First-principles data

Meep, on r2SCAN run on Li3Sr3Ni4N4 in #71 finished: wire-grid polarizer extinction ratio at 193 nm = 10.9 dB, wire-grid polarizer transmittance at 193 nm = 27 %
r2SCAN+rVV10 run on BaBiO(BO3) in Pnma finished: average volume per atom = 15.1 Å3/atom
r2SCAN+rVV10 run on Ag2MgSiSe4 in #7 finished: crystallographic density D_x = 4.90 g cm⁻³, decomposition energy (negative if stable) = 30 meV per atom, cohesive energy (E_coh) = 3.57 eV/atom
r2SCAN+rVV10 run on orthorhombic perovskite TmRhO3(011) surface finished: surface energy per unit area = 2.47 J/m2